orthorhombic BaSeF (space group Cmce, No. 64) was studied in r²SCAN, where its density equals 5.08 g/cc, its signed distance to the hull of all other phases (positive above) equals 17 meV/atom and its cohesive energy of the solid equals 4.71 eV per atom. Within r2SCAN+rVV10, orthorhombic Bi₂MgO₅ (space group Pbca, No. 61) is found to have a density of 8.00 g/cc, a signed distance to the hull of all other phases (positive above) of 44 meV/atom and a cohesive energy of the solid of 4.24 eV per atom. orthorhombic TaWB (space group Cmcm, No. 63) was studied in r²SCAN, where its density equals 16.25 g/cc, its signed distance to the hull of all other phases (positive above) equals 21 meV/atom, its cohesive energy of the solid equals 7.94 eV per atom and its electronic density of states at the Fermi level N(EF) equals 0.29 per eV per atom. Experimentally, CuInTe2 (I-42d) has a cohesive energy of 2.78 eV per atom (heat of atomization). Experimentally, CuInTe2 (chalcopyrite, I-42d) has a density of 6 g/cm³. chalcopyrite copper indium ditelluride (spin polarization neglected) was studied in r2SCAN+rVV10, where its density equals 6.04 g/cc and its cohesive energy of the solid equals 3.28 eV per atom. Sr5Au2Bi5 (space group C2/m) was studied in r2SCAN+rVV10, where its density equals 7.96 g/cc, its signed distance to the hull of all other phases (positive above) equals 32 meV/atom, its cohesive energy of the solid equals 3.40 eV per atom and its electronic density of states at the Fermi level N(EF) equals 0.36 per eV per atom. Within r2SCAN+rVV10, hexagonal CsHg(NO₃)Br₂ (space group P6₃/mmc, No. 194) is found to have a density of 4.97 g/cc, a signed distance to the hull of all other phases (positive above) of 40 meV/atom and a cohesive energy of the solid of 3.10 eV per atom. Within r²SCAN, tetragonal Sr₂PtN₂ (space group I4/mmm, No. 139) is found to have a density of 6.93 g/cc, a signed distance to the hull of all other phases (positive above) of 5 meV/atom and a cohesive energy of the solid of 4.53 eV per atom. tetragonal Ni₄Cu₄Zn (space group I4/mmm, No. 139) was studied in r²SCAN, where its density equals 9.23 g/cc, its signed distance to the hull of all other phases (positive above) equals 38 meV/atom, its cohesive energy of the solid equals 3.97 eV per atom and its electronic density of states at the Fermi level N(EF) equals 0.54 per eV per atom. Within r2SCAN+rVV10, monoclinic In₃Te₂Se₂ (space group C2/m, No. 12) is found to have a density of 6.47 g/cc, a signed distance to the hull of all other phases (positive above) of 34 meV/atom, a cohesive energy of the solid of 3.14 eV per atom and an electronic density of states at the Fermi level N(EF) of 0.20 per eV per atom. orthorhombic PrO(NO₃) (space group Aem2, No. 39) was studied in r2SCAN+D4, where its density equals 4.56 g/cc and its signed distance to the hull of all other phases (positive above) equals 34 meV/atom. Within r²SCAN, monoclinic Y₂MnFeO₆ (space group P2₁/c, No. 14) is found to have a density of 5.71 g/cc, a signed distance to the hull of all other phases (positive above) of 14 meV/atom and a cohesive energy of the solid of 6.23 eV per atom. Within r²SCAN, Y3MgZn4 (space group R-3m) is found to have a density of 5.37 g/cc, a signed distance to the hull of all other phases (positive above) of 36 meV/atom, a cohesive energy of the solid of 2.85 eV per atom and an electronic density of states at the Fermi level N(EF) of 0.53 per eV per atom.